First-principles data

Q: What does r2SCAN shifted to the HSE06 gap give for RbSb2O4(PO4) (C2/c, No. 15)?
A: The onset of direct absorption at 1 per μm is 4.83 eV, the theoretical onset above band gap is 0.51 eV, the onset of direct absorption at 10 per μm is 5.68 eV, the direct absorption at 589 nm is 0.00 per μm and the efficiency of an ideal solar cell 0.5 μm thick by direct absorption is 0.0 %.

Task: estimate the r2SCAN+U shifted to the HSE06 gap result for corkite (PbFe3(PO4)(SO4)(OH)6).
Answer: onset of direct absorption at 1 per μm 3.77 eV, theoretical onset above band gap 0.03 eV, onset of direct absorption at 10 per μm 4.00 eV, direct absorption at 589 nm 0.00 per μm and efficiency of an ideal solar cell 0.5 μm thick by direct absorption 0.4 %

Task: estimate the r2SCAN+U shifted to the HSE06 gap result for LaCeAl2O6 (R32, No. 155).
Answer: onset of direct absorption at 1 per μm 4.48 eV, theoretical onset above band gap 0.89 eV, onset of direct absorption at 10 per μm 6.56 eV, direct absorption at 589 nm 0.00 per μm and efficiency of an ideal solar cell 0.5 μm thick by direct absorption 0.3 %

Task: estimate the r2SCAN shifted to the HSE06 gap result for BaSrO2 (P4/mmm, No. 123).
Answer: onset of direct absorption at 1 per μm 3.97 eV, theoretical onset above band gap 0.38 eV, onset of direct absorption at 10 per μm 4.98 eV, direct absorption at 589 nm 0.00 per μm and efficiency of an ideal solar cell 0.5 μm thick by direct absorption 0.2 %